DFT (r2SCAN) gives Sn2B2O5 (P1) an ε(0) of 13.3. r2SCAN and r2SCAN+rVV10 predicts that NaMgSb (P4/nmm) has an ε(0) of 14.8.